1. amorphous In-Ga-Zn oxide (In:Ga:Zn = 5:1:6), O atom (bonded to 2 In and 1 Zn; to 3 In and 1 Zn without the defect; 2.76 Å from the defect) at an O vacancy holding one H (charge -1; as H on metal; the missing O was bonded to 1 In, 1 Ga and 1 Zn; nearest metals In at 1.7 Å, In at 2.0 Å, In at 2.3 Å, Zn at 2.3 Å and Zn at 3.7 Å): HSE06 on r²SCAN geometries (remark: such values missed their lab check; a learned potential made the glass; the structure isn't a minimum in HSE06; metals trap two of the electrons, and in HSE06 such forms are almost never as stable as charge +1) ¹⁷O quadrupolar coupling constant C_Q 4.69 MHz
2. a-In–Ga–Zn–O with cation ratio In:Ga:Zn = 5:1:3, Zn atom (bonded to 4 O; 3.81 Å from the defect) at an O vacancy holding one H (charge +1; as H on metal; the missing O was bonded to 3 In and 1 Ga; nearest metals Ga at 1.8 Å, In at 2.2 Å, In at 2.3 Å, In at 2.3 Å and In at 3.4 Å): HSE06 on r²SCAN geometries (remark: such values missed their lab check; a learned potential made the glass; the sign means little, as η is near 1) nuclear quadrupole coupling constant C_Q of ⁶⁷Zn 13.2 MHz
3. hafnium zirconate (No. 7), calcium diffusing interstitially, an ordered alloy, path: the lowest for long-range travel along one line, charge +2: r2SCAN (remark: depends on the cell's size; a rival form or path lies close; not checked against measurements) lowest principal value of the elastic dipole difference, saddle point minus orientation-averaged ground state (positive = expansive) -3.5 eV, second-largest eigenvalue of the migration dipole tensor P$_{sad}$ − ⟨P$_{gs}$⟩, ground state averaged over its orientations, positive sign for dilation -0.8 eV, largest eigenvalue of ΔP$_{ij}$ = P$_{ij}$(saddle) − ⟨P$_{ij}$(ground state)⟩ averaged over orientations (positive for lattice expansion) 15.2 eV
4. first transition state in the aqueous cleavage of the Si-N bond of SiF-NH at a corner of the cage Si4(NH)6, whose other corners bear H (a cluster model of silicon nitride) by acid hydrolysis with H3O⁺, 3 further explicit waters, etchant at 1 mol/L, associative path; at this point: Si-O forms: B3LYP-D4/C-PCM length of the Si–N bond to the leaving group 1.865 angstrom, modulus of the imaginary frequency ω$_i$ 61 1/cm, forming Si–O bond distance 2.617 angstrom, entering group–reaction centre–leaving group angle 177 °
5. gas-phase reaction AlH2Et → AlH + C2H6: transition-state theory on CCSD(T)//PBE0-D3(BJ) (remark: not checked against measurements) log10 of the high-pressure-limit unimolecular rate constant k∞ in s⁻¹ at 200 °C -14.8, log10 of the high-pressure-limit unimolecular rate constant k∞ in s⁻¹ at 300 °C -10.0, log10 of the high-pressure-limit unimolecular rate constant k∞ in s⁻¹ at 400 °C -6.6
6. single Zn atom on free-standing ML 1H-MoS$_2$ with one empty S column: rev-vdW-DF2 on r²SCAN+rVV10 geometries (remark: not checked against measurements; assumes that the spin changes freely) through-plane migration barrier across the sheet from the landing site 2.77 eV
7. molecule of O$_2$ occupying an interstice of the amorphous Ga$_2$O$_3$ network, adjacent to a void, where the charge 0 state is a triplet O$_2$ molecule with no metal bound to either O: HISS (remark: a learned potential made the glass; not checked against measurements, and a related check on crystals missed; one site in one model) effective two-electron correlation energy (U_eff) 0.33 eV
8. amorphous Al$_2$O$_3$ with 7.2 OH/nm², MoO2Cl2 adsorbed on a full inhibitor layer of 1,2,4-triazole (bound by triazole + OH* → C2H2N3* + H2O; 2.7 per nm²), less one molecule per cell,, 1.11 nm² of surface per supercell: transition-state theory on rev-vdW-DF2//r²SCAN+rVV10 (remark: not checked against measurements; one patch of a glass that a learned potential made; the slab has a lower form; with estimated vibrations) Arrhenius activation energy E$_a$,des for desorption of the intact molecule, T = 400 °C 1.25 eV, log10 of the rate constant for non-dissociative desorption in s⁻¹ at 250 °C 5.0, log10 of the rate constant for non-dissociative desorption in s⁻¹ at 400 °C 7.7, log10 of the rate constant for non-dissociative desorption in s⁻¹ at 550 °C 9.4
9. polar o-phase (Pca21) Hf$_{0.5}$Zr$_{0.5}$O$_2$ containing uncompensated O vacancies at a site concentration of 1.56%, (111) thin film under 0% biaxial strain, one quasirandom Hf$_{16}$Zr$_{16}$O$_{63}$ supercell: r²SCAN+rVV10 (remark: not checked against measurements) calculated bandgap energy (counting any defect levels) 1.78 eV
10. NH$_2$/OH/NH-terminated amorphous Si$_2$N$_2$O (1.7, 3.4 and 3.4 groups/nm², respectively), reaction C3H9OSi* + H* → C3H10OSi at a full inhibitor layer of (dimethylamino)trimethylsilane (bound by SiMe3(NMe2) + H* → SiC3H9* + C2H7N; 2.5 per nm²), 1.18 nm² of surface per supercell: transition-state theory on ωB97M-V//r²SCAN+rVV10 (remark: r2SCAN+rVV10 missed its lab check on layers' densities and losses; an upper limit; from a constrained structure, not a true saddle; its edge-sharing tetrahedra may be unusually reactive; one patch of a glass that a learned potential made; the slab has a lower form; with estimated vibrations) Arrhenius activation energy E$_a$,f of the forward step, T = 250 °C 3.76 eV, decadic logarithm of the rate constant for the forward step in s⁻¹ at 250 °C -22.8
11. hydroxylated monoclinic HfO2(-111), with 2.3 terminal OH and 2.3 bridging OH per nm², surface Hf atom (bonded to 6 O, and to Cl of the adsorbate; 1.5 Å below the adsorbate-free surface's top heavy atom; one of 2 alike) beside reacted Si(nPr)Cl3 (split into C3H7Cl2Si (on Hf and O) and Cl (on Hf)), coverage 0.76 per nm²: r²SCAN ΔSCF on r²SCAN+rVV10 geometries (remark: its lab check passed, but had no case like this; other products may be lower; less sure for a transition metal in a compound) E$_B$(Hf 4f7/2) − E$_B$(substrate Hf 4f7/2) 0.09 eV, ΔBE_initial(Hf 4f7/2) vs. substrate peak 0.01 eV, final-state relaxation term in BE(Hf 4f7/2) − BE(substrate Hf 4f7/2) 0.08 eV
12. the gas-phase protolysis TiCl4 + HI → TiCl3I + HCl: ωB97X-D3(BJ) reaction entropy ΔS$_r$ (298 K, 1 bar) 8.8 J/(mol K), zero-point energy correction to the reaction enthalpy 2.0 kJ/mol
13. (111) surface of iridium carrying 3.9 Br per nm² on the terrace, etch step *IrBr + *Br → IrBr2(g) (the Ir is an adatom, and takes Br from the terrace), periodic surface cell, 1.02 nm² in area: r²SCAN+rVV10 Ir-Br separation at the saddle point (bond formed in the reaction) 3.31 angstrom, Ir-Br distance at the transition state, a bond that the reaction breaks, shorter of two 3.01 angstrom, Ir–Br distance at the saddle point, longer of two bonds broken by the reaction 3.40 angstrom, lower bound on the magnitude of the transition-state imaginary frequency 51 1/cm
14. β-Si$_3$N$_4$(0001) with NH$_2$ and NH coverages of 6.0 and 6.0 nm⁻², etch step (*N)2(*NH)Si(OH) + H2O(g) → (*N)2Si(OH)2···*NH2 (H2O adding across the Si-N back bond (to *NH), with a neighbouring group of the surface as the proton's relay), simulation box with 1.50 nm² in-plane area: rev-vdW-DF2//r²SCAN+rVV10 (remark: not checked against measurements) pre-reaction adsorption energy (negative = favorable) -0.53 eV, reaction energy from separated reactants to product 0.99 eV
15. Zn/Si co-doped zinc-blende AlN (25% Zn and 25% Si, as fractions of cation sites), cell and ions relaxed to zero stress, single Al$_{24}$Zn$_{12}$Si$_{12}$N$_{48}$ SQS cell: HSE06 on r²SCAN+rVV10 geometries (remark: not checked against measurements) ΔE relative to wurtzite 19.5 meV per formula unit
16. the gas-phase reaction W(CO)5(PH3) → W(CO)4(PH3) + CO: ωB97M(2)//PBE0-D3(BJ) (remark: this method missed its lab check) BDE at 298 K 196.3 kJ/mol
17. amorphous SiO2 with 4.1 OH per nm², reaction Ru(chd)(CO)3 → Ru(chd)(CO)2* + CO (Ru(chd)(CO)3 = tricarbonyl(1,3-cyclohexadiene)ruthenium) at a full inhibitor layer of trimethoxy(propyl)silane (bound by Si(nPr)(OMe)3 + H* → SiC5H13O2* + CH4O; 2.8 per nm²), 1.45 nm² cell: HSE06-D3(BJ)//r²SCAN+rVV10 (remark: not checked against measurements; from a constrained structure, not a true saddle; one patch of a glass that a learned potential made; the slab has a lower form) transition-state energy relative to the separated reactants 3.82 eV, E$_a$ from the adsorbed state 4.42 eV, ΔE‡ shift of the TS level by the inhibitor (inhibited − uninhibited, best site on each) 3.03 eV
18. platinum dialuminide(110) surface (No. 225), fluorite structure, 16.7 Å thick slab, relaxed (1×1) surface cell, cleaved between atomic planes 2.09 Å apart, Pt/Al-terminated on both sides, Al atom 0.01 Å below the topmost atom: r2SCAN outward displacement from the ideal bulk position -0.08 angstrom, in-plane displacement from the bulk position 0.08 angstrom, partial charge from Bader analysis 1.59 e, d$_{min}$(Al-Pt) 2.5 angstrom
19. the reaction AlHCl2* → AlHCl* + Cl* on W(110): harmonic transition-state theory on RPBE//rev-vdW-DF2 decadic logarithm of the forward rate coefficient in s⁻¹ at 200 °C 12.3, decadic logarithm of the forward rate coefficient in s⁻¹ at 300 °C 12.3, decadic logarithm of the forward rate coefficient in s⁻¹ at 400 °C 12.4, log10 of the reverse rate coefficient in s⁻¹ per surface site at 300 °C, for unit coverages of the reacting species 9.1, log10 of the reactive uptake coefficient per gas-surface collision at T = 300 °C 0.0
20. bixbyite In2O3 (Ia-3), F on O's site next to N on O's site, charge 0: r2SCAN (remark: such values missed their lab check) initial-state O 1s BE shift vs. pristine bulk (one atom at 2.8 Å from the defect center, lower-valued of 2 distinct environments there) -0.21 eV, O 1s BE(defective) − BE(pristine), initial state only, single atom, higher-valued of 2 kinds of site at 2.8 Å from the defect centre 0.20 eV, O 1s binding energy shift relative to defect-free bulk in the initial-state approximation (single atom 3.0 Å from the defect centre) -0.28 eV, O 1s BE shift vs. the defect-free crystal in the initial-state approximation (single atom 3.2 Å from the defect centre, 3rd highest in value of 3 environments at this distance) -0.20 eV, initial-state ΔE$_B$(O 1s) w.r.t. perfect crystal (one atom at r = 3.2 Å from defect center, 2nd highest value of 3 site types at this r) 0.11 eV, initial-state ΔE$_B$(O 1s), defective minus perfect crystal, for a single atom 3.2 Å from the defect centre (highest signed value of 3 site types there) 0.22 eV
21. gaseous Ga(O2CH)2, name: bis(formato)gallium: ωB97X-D3(BJ) q$_{Hirshfeld}$(Ga) 0.49 e, Hirshfeld charge on each formato ligand -0.24 e, Hirshfeld spin population on the Ga atom 0.74, Hirshfeld spin population on each formato ligand 0.13
22. (110) facet of IrAl, Al/Ir-terminated, with adsorbed Al atoms, slab area 1.02 × 10⁻¹⁴ cm² per cell: rev-vdW-DF2 Φ at 11.7 adsorbates per nm² 4.43 eV, average Bader charge per adsorbate at a coverage of 11.7 nm⁻² 0.54 e, Φ at 13.7 adsorbates per nm² 4.40 eV, average Bader charge per adsorbate at a coverage of 13.7 nm⁻² 0.46 e, Φ at 15.6 adsorbates per nm² 4.38 eV, average Bader charge per adsorbate at a coverage of 15.6 nm⁻² 0.40 e
23. cobalt metal (No. 194), close-packed ledges of alternating A and B character on the (0001) surface plane, vicinal (01-18), 8.5 Å terraces, step height 1 ML, no reconstruction, avg. of 2 alternating steps: PBEsol (remark: the same calculation in r2SCAN+rVV10 missed its lab check) step formation energy E$_{step}$ per unit cell along the step 473 meV, formation energy per unit length of step edge 192.8 meV/Å
24. amorphous In-Ga oxide (In:Ga = 3:1), O atom (neighbours Ga at 1.89 Å (which has 5 O), In at 2.16 Å (5 O), In at 2.22 Å (6 O), In at 2.25 Å (5 O); 3.89 Å from the defect) at an O vacancy (charge +2; the missing O was bonded to 1 In and 2 Ga; nearest metals Ga at 2.1 Å, In at 2.3 Å, Ga at 2.8 Å, In at 3.4 Å and Ga at 3.4 Å), 1 eV broadening, energy scale calibrated to ZnO's measured peak: r²SCAN with a full core hole (remark: such values missed their lab check; a learned potential made the glass; includes a lasting rearrangement of the glass) O K-edge absorption onset at a cross section of 0.25 Mb 531.86 eV, O K-edge absorption centroid position in the 528–548 eV window 538.54 eV, X-ray absorption peak energy E$_p$ (O K edge, 1st of 4 peaks) 534.9 eV, O K-edge absorption peak energy (2nd of 4 peaks) 537.1 eV, position of the 3rd of 4 oxygen K-edge X-ray absorption peaks 538.9 eV, O K-edge NEXAFS peak position (4th of 4) 541.1 eV